Formula  Case  Method  Remark  Initial-state In 1s binding-energy shift (relative to its element's mean in the defect-free film) [eV]  Initial-state In 1s binding-energy shift (relative to the same atom without the defect) [eV]
low-density amorphous InGaZnO$_{4}$ (5.24 g/cm³)  In atom (bonded to 6 O; 3.52 Å from the defect) at an O vacancy (charge 0; the missing O was bonded to 1 In, 1 Ga and 1 Zn; nearest metals Ga at 1.4 Å, Zn at 1.8 Å, In at 2.2 Å, Zn at 3.0 Å and In at 3.5 Å)  r2SCAN  not checked against measurements; a learned potential made the glass; with the core hole its sign may differ  -0.27  -0.05